DFT results

triclinic MgGa2Se2STe (space group #1)
functional: PBEsol+D3(BJ)
remark: doubtful: it includes the strain energy of another functional's geometry
E_mix (ref. MgGa2Se3Te and MgGa2S3Te, both P1): 2.908 meV/atom

triclinic MgGa2SeS2Te (space group #1)
functional: PBEsol+D3(BJ)
remark: doubtful: it includes the strain energy of another functional's geometry
E_mix (ref. MgGa2Se3Te and MgGa2S3Te, both P1): 0.095 meV/atom